Simulation summary

Crystal; Space group; Case; Theory; Remark; Result
Al5PtNbTi; Pmm2, #25; -; AM05; -; DOS within ~0.2 eV of E_F 0.494 states/eV per atom
InZrY2O; P4/mmm, #123; -; DFT (PBEsol); -; "DOS within ~0.2 eV of E_F 0.645 states/eV per atom; polycrystalline shear modulus in the Voigt-Reuss-Hill approximation 51.55 GPa; polycrystalline Young's modulus (Hill) 132.4 GPa; C11 166.6 GPa; C12 45.14 GPa; C13 74.59 GPa"
rock salt ScSe; -; -; r2SCAN meta-GGA; -; "DOS within ~0.2 eV of E_F 0.604 states/eV per atom; Fermi-surface average of v_F 6.646 10⁵ m/s"
PdNiPt8; P4/m, #83; biaxially strained by -0.8% in the (001) plane; HSEsol; -; "DOS within ~0.2 eV of E_F 0.525 states/eV per atom; spin polarization ratio near the Fermi energy -30.12 %; highest spin magnetic moment among all atomic sites 1.404 μ_B"
TiTe3; P4/mmm, #123; -; MS-PBEl; -; "DOS within ~0.2 eV of E_F 0.467 states/eV per atom; spin polarization ratio near the Fermi energy 43.91 %; highest spin magnetic moment among all atomic sites 1.627 μ_B"
Ag3Ru3W2; Amm2, #38; in the unit cell of W2Ru3Ir3; r2SCAN meta-GGA; -; DOS within ~0.2 eV of E_F 0.587 states/eV per atom
Ti2WHfC4; Pmmm, #47; -; AM05; -; DOS within ~0.2 eV of E_F 0.333 states/eV per atom
Y2La3Mg; P4/mmm, #123; ε_[110] = -0.75%, uniaxial; OFR2; -; "DOS within ~0.2 eV of E_F 1.474 states/eV per atom; strain energy 0.172 meV atom⁻¹; uniaxial stress σ (positive in tension) -0.184 GPa"
CuLaCa2Ba; P4/mmm, #123; -; HSE06 hybrid DFT; -; DOS within ~0.2 eV of E_F 0.926 states/eV per atom
RhPdZnAl; P4mm; +3% uniaxial strain along [110], other dimensions held; rVV10; -; "DOS within ~0.2 eV of E_F 0.336 states/eV per atom; Fermi-surface average of v_F 5.624 10⁵ m/s; strain energy 9.584 meV atom⁻¹; uniaxial stress σ (positive in tension) 7.119 GPa"
GaNiTi2; P4/mmm, #123; -; r2SCAN meta-GGA; -; "DOS within ~0.2 eV of E_F 0.937 states/eV per atom; Fermi-surface average of v_F 2.610 10⁵ m/s; isotropically averaged Drude plasma energy 4.072 eV; intraband plasma frequency ω_p (E ∥ ab) 3.958 eV; bare c-axis plasma frequency ω_p,c 4.293 eV; bulk resistivity × MFP, directional mean 10.44 10⁻¹⁶ Ω m²"
Al2NiCo; Cm, #8; in the unit cell of PtNiAl2; r2SCAN meta-GGA; -; "DOS within ~0.2 eV of E_F 0.516 states/eV per atom; Fermi-surface average of v_F 3.847 10⁵ m/s; spin polarization ratio near the Fermi energy -43.41 %; highest spin magnetic moment among all atomic sites 1.366 μ_B; isotropically averaged Drude plasma energy 4.837 eV; bulk resistivity × MFP, directional mean 12.12 10⁻¹⁶ Ω m²"
SnNi2Sb; P-6m2, #187; biaxially strained by +1.2% in the (0001) plane; HSE06 hybrid DFT; -; "DOS within ~0.2 eV of E_F 0.371 states/eV per atom; Fermi-surface average of v_F 8.706 10⁵ m/s"
Al4CuPtRh2; R-3m, #166; -; optB88-vdW; -; DOS within ~0.2 eV of E_F 0.293 states/eV per atom
SrRh2SiAs; I4mm; -; r2SCAN meta-GGA; -; "DOS within ~0.2 eV of E_F 0.509 states/eV per atom; isotropically averaged Drude plasma energy 3.427 eV; intraband plasma frequency ω_p (E ∥ ab) 3.304 eV; bare c-axis plasma frequency ω_p,c 3.661 eV; bulk resistivity × MFP, directional mean 17.93 10⁻¹⁶ Ω m²; ρλ figure of merit for basal-plane transport 17.40 10⁻¹⁶ Ω m²"
AlMo4TiC2; P-6m2, #187; in the unit cell of TiNb4AlC2; TM; -; DOS within ~0.2 eV of E_F 0.716 states/eV per atom
Zr2TiC3; I4/mmm; -; HSE06 hybrid DFT; -; DOS within ~0.2 eV of E_F 0.078 states/eV per atom
Si4C3Ge; P-43m, #215; -; DFT (PBEsol); -; DOS within ~0.2 eV of E_F 0.144 states/eV per atom
HfTa2TiN2; Pm; -; optB88-vdW; -; DOS within ~0.2 eV of E_F 0.343 states/eV per atom
AuNaSe2; C2/m, #12; -; WC; -; DOS within ~0.2 eV of E_F 0.130 states/eV per atom
NbTaSi3As; Cm, #8; in the unit cell of TaNbAsP3; r2SCAN meta-GGA; -; DOS within ~0.2 eV of E_F 0.691 states/eV per atom
Ni2ZrP2; P-3m1, #164; -; SCAN+rVV10; -; DOS within ~0.2 eV of E_F 0.714 states/eV per atom
CrCu2Br6; R-3, #148; -; DFT (PBEsol); -; "DOS within ~0.2 eV of E_F 0.786 states/eV per atom; spin polarization ratio near the Fermi energy -99.10 %; highest spin magnetic moment among all atomic sites 3.290 μ_B"
BaAsF; Cmcm, #63; biaxially strained by -1% in the (001) plane; DFT-LDA; doubtful; DOS within ~0.2 eV of E_F 0.166 states/eV per atom